First-principles data

When a slab model of the orthorhombic Pca21 HfO2 (101) surface (free-standing, 10 cation layers) (bare slab, polar direction along c) is calculated with one-shot HSE06 on r2SCAN+rVV10 orbitals and geometries (remark: not checked against measurements), the energy of the crystal that it was cut from relative to the bulk monoclinic (P21/c) phase is 71.9 meV per cation. We ran LDA on r2SCAN+rVV10 geometries on a free-standing (111) film of 5 cation layers cut from non-polar orthorhombic (Pbcn) ZrO2 (indexed on a 5.0 × 5.6 × 5.2 Å cell, bare) (remark: not checked against measurements) and found that its energy of the crystal that it was cut from relative to the bulk monoclinic (P21/c) phase is 198.1 meV per cation.